DFT results

| Compound | Space group | Case | Method | Remark | Result |
|---|---|---|---|---|---|
| YSc2AlN4 | I4/mmm | under uniaxial strain of -3.6% in the [001] direction, other dimensions fixed | PET-MAD-S 1.6 (machine-learned potential) | - | energy relative to the unstrained structure 24.20 meV atom⁻¹; applied uniaxial stress (σ > 0 for tension) -19.86 GPa |
| KPtS6I | P312 | +0.75% biaxial strain in the (10-10) plane | MACE-MPA-0 (machine-learned potential) | - | energy relative to the unstrained structure 0.285 meV atom⁻¹; mean biaxial stress (tension positive) 0.201 GPa |
| ordered Sn0.25Ge0.75Se | Pm | -3% isotropic strain within the (001) plane | DFT (LDA) | - | energy relative to the unstrained structure 13.40 meV atom⁻¹; mean biaxial stress (tension positive) -3.091 GPa |
| ordered Mg0.2Zn0.8O | Imm2 | -1.2% strain applied along the [010] axis | DFT-r2SCAN | - | energy relative to the unstrained structure 0.584 meV atom⁻¹; applied uniaxial stress (σ > 0 for tension) -1.376 GPa |
| SrHF | F-43m | +0.75% biaxial strain in the (001) plane | AM05 | - | energy relative to the unstrained structure 0.535 meV atom⁻¹; mean biaxial stress (tension positive) 0.761 GPa |
| ordered Cs1.5Rb0.5PtCl6 | P-4m2 | under +6.75% shear between [001] and [100] | DFT-PBE | - | energy relative to the unstrained structure 2.488 meV atom⁻¹; shearing stress (τ) 0.365 GPa |
| wurtzite GaAs | P6_3mc | -1.5% isotropic strain within the (0001) plane | GFN1-xTB (tight binding) | - | energy relative to the unstrained structure 4.290 meV atom⁻¹; mean biaxial stress (tension positive) -1.990 GPa |
| TiSiC2 | P3m1 | -1.2% isotropic strain within the (0001) plane | DFT-PBE | - | energy relative to the unstrained structure 3.427 meV atom⁻¹; mean biaxial stress (tension positive) -3.912 GPa |
| Au5Sn | R32 | -2.25% biaxial strain in the (0001) plane | PET-OMAD-S (machine-learned potential) | - | energy relative to the unstrained structure 6.253 meV atom⁻¹; mean biaxial stress (tension positive) -3.192 GPa |
| Sb2Se3 | Pnma | -1.5% biaxial strain in the (100) plane | PET-OMat-S+D3(BJ) (machine-learned potential) | - | energy relative to the unstrained structure 2.812 meV atom⁻¹; mean biaxial stress (tension positive) -1.187 GPa |
| Ta2O5 | Pmmn | -1.5% biaxial strain in the (100) plane | PET-OMat-S+D3(BJ) (machine-learned potential) | doubtful | energy relative to the unstrained structure 9.573 meV atom⁻¹; mean biaxial stress (tension positive) -7.473 GPa |
| ordered ZnS0.5Se0.5 | P-4m2 | -1% strain applied along the [100] axis | Stillinger-Weber (force field) | - | energy relative to the unstrained structure 0.540 meV atom⁻¹; applied uniaxial stress (σ > 0 for tension) -0.843 GPa |
| In3AlAs4 | Cm | +1.5% shear strain between [001] and [010] | CHGNet 0.3.0 (machine-learned potential) | - | energy relative to the unstrained structure 0.062 meV atom⁻¹; shearing stress (τ) 0.015 GPa |
| CrFeB8 | P2/m | -1.2% isotropic strain within the (001) plane | MACE-MPA-0 (machine-learned potential) | - | energy relative to the unstrained structure 3.474 meV atom⁻¹; mean biaxial stress (tension positive) -6.440 GPa |
| PtPdSi2 | Pmc21 | -2% biaxial strain in the (001) plane | SevenNet-0 (machine-learned potential) | - | energy relative to the unstrained structure 6.322 meV atom⁻¹; mean biaxial stress (tension positive) -3.221 GPa |
| WMoC2 | Pmm2 | +2.25% shear strain between [100] and [010] | PET-OMat-S (machine-learned potential) | - | energy relative to the unstrained structure 4.008 meV atom⁻¹; shearing stress (τ) 5.287 GPa |
| Sn2OF2 | C2/m | -0.5% isotropic strain within the (001) plane | rev-vdW-DF2 | - | energy relative to the unstrained structure 0.255 meV atom⁻¹; mean biaxial stress (tension positive) -0.158 GPa |
| ordered Ga0.5Al0.5P | R3m | +3.6% isotropic strain within the (0001) plane | DFT-PBEsol | - | energy relative to the unstrained structure 28.93 meV atom⁻¹; mean biaxial stress (tension positive) 6.090 GPa |
| SnSi2Ge3 | Imm2 | -1.2% isotropic strain within the (001) plane | MACE-MPA-0 (machine-learned potential) | - | energy relative to the unstrained structure 1.924 meV atom⁻¹; mean biaxial stress (tension positive) -1.073 GPa |
| Ga5PAs4 | I-4 | +1.5% biaxial strain in the (001) plane, other dimensions held | DFT-PBE | - | energy relative to the unstrained structure 4.588 meV atom⁻¹; mean biaxial stress (tension positive) 2.072 GPa |
| YInN2 | P4/mmm | -1% uniaxial strain along [110] | DFT-PBE | - | energy relative to the unstrained structure 1.093 meV atom⁻¹; applied uniaxial stress (σ > 0 for tension) -2.350 GPa |
| Na2HgO2 | I4/mmm | +2.4% isotropic strain within the (001) plane | PET-OMat-S (machine-learned potential) | - | energy relative to the unstrained structure 4.267 meV atom⁻¹; mean biaxial stress (tension positive) 1.657 GPa |
| 3R-MoS2 | R3m | -1.5% isotropic strain within the (0001) plane | rev-vdW-DF2 | - | energy relative to the unstrained structure 7.149 meV atom⁻¹; mean biaxial stress (tension positive) -4.282 GPa |
| RbBr | Pm-3m | +2% (001) biaxial strain, out-of-plane dimension fixed | optB88-vdW | - | energy relative to the unstrained structure 4.104 meV atom⁻¹; mean biaxial stress (tension positive) 0.876 GPa |
| h-BN | P63/mmc | +0.75% biaxial strain in the (0001) plane | r2SCAN+rVV10 | - | energy relative to the unstrained structure 3.273 meV atom⁻¹; mean biaxial stress (tension positive) 8.178 GPa |
| hexagonal Ge2Sb2Te5 | P-3m1 | +2% strain applied along the [11-20] axis | DFT (LDA) | - | energy relative to the unstrained structure 2.473 meV atom⁻¹; applied uniaxial stress (σ > 0 for tension) 1.394 GPa |
| ordered Mo0.75W0.25S2 | Imm2 | +1.5% (010) biaxial strain, out-of-plane dimension fixed | PET-OMAD-S+D3(BJ) (machine-learned potential) | - | energy relative to the unstrained structure 6.992 meV atom⁻¹; mean biaxial stress (tension positive) 4.432 GPa |
| ordered Ga0.75Al0.25N | Cm | +3% (100) biaxial strain, out-of-plane dimension fixed | PET-MAD-S 1.6 (machine-learned potential) | - | energy relative to the unstrained structure 28.91 meV atom⁻¹; mean biaxial stress (tension positive) 12.98 GPa |
| Hf5ZrN6 | C2/m | -3% isotropic strain within the (001) plane | PET-OMAD-S (machine-learned potential) | - | energy relative to the unstrained structure 26.11 meV atom⁻¹; mean biaxial stress (tension positive) -11.69 GPa |
| ordered Ge1.5Si1.5N4 | Pm | -1% isotropic strain within the (100) plane | DFT-PBEsol | - | energy relative to the unstrained structure 3.013 meV atom⁻¹; mean biaxial stress (tension positive) -4.050 GPa |
| In2GaAs3 | I-4m2 | +2.4% isotropic strain within the (001) plane | PBE+D4 | - | energy relative to the unstrained structure 7.111 meV atom⁻¹; mean biaxial stress (tension positive) 1.719 GPa |
| CoNiSi4 | R-3m | under uniaxial strain of -2.4% in the [0001] direction, other dimensions fixed | PET-MAD-S 1.6 (machine-learned potential) | - | energy relative to the unstrained structure 7.304 meV atom⁻¹; applied uniaxial stress (σ > 0 for tension) -7.952 GPa |